Computed values

According to r2SCAN, for the best-conducting or the mean polarisation, tetragonal Pb₂SbTe (No. 129) has an energy of the first plasmon for the polarisation of highest conductivity or averaged over polarisations of 5.79 eV.
According to r2SCAN meta-GGA, cubic W₂MoTc (No. 225) has a formation energy from the elements of 0.02 eV/atom.
According to r2SCAN+rVV10, tetragonal RaHI (No. 129) has a dn_avg/dP of 25.07 10⁻³ per GPa, a maximum stress-optic coefficient of 10.76 per TPa and a maximum acousto-optical figure of merit n⁶p²/(ρv³) for longitudinal sound waves of 35.7 10⁻¹⁵ s³/kg.
According to r2SCAN meta-GGA, tetragonal MgGe₂As₂ (No. 141) has a ρ of 4.33 g/cc, a cohesive energy of 3.27 eV/atom and a density of states at the Fermi level of 0.134 per eV per atom.
According to r2SCAN, from the Fermi surface, C15 YIr₂ (No. 227) has a directionally averaged Drude plasma energy of 2.44 eV.
According to r2SCAN meta-GGA, orthorhombic BaH₂TeO₂F₄ (No. 31) has a magnetic moment of 0.00 μB per atom.
When NaN3 (R-3m) is measured, the electronic permittivity is 2.2. At the r2SCAN meta-GGA level, rhombohedral NaN₃ (No. 166) shows an electronic contribution to the dielectric constant of 2.27, a lowest Γ-point optical vibrational wavenumber of 124 cm⁻¹ and a wavenumber of the highest vibrational mode at the Brillouin zone center with TO–LO splitting of 2273 cm⁻¹.
At the at 0 K, r2SCAN level, triclinic CsWO₃F (No. 1) shows a largest linear electro-optic coefficient at constant strain of 47.51 pm/V, a clamped Pockels figure of merit n³r maximised over direction of 373.3 pm/V and a maximum clamped n³r/ε (ε along the applied field) of 17.39 pm/V.